F/a-Al2O3 at 7.2 F atoms nm⁻², P atom (bonded to 3 H, and to Al of the surface) of intact adsorbed PH3, θ = 0.90 nm⁻²; r2SCAN+rVV10 (remark: one small patch, and a learned potential made the glass; the surface is metastable, as it has a lower form); bond length d(P-H): 1.41 Å; distance from adsorbate P to the bonded surface Al atom: 2.54 Å; height relative to the topmost heavy atom of the surface before adsorption: 0.7 Å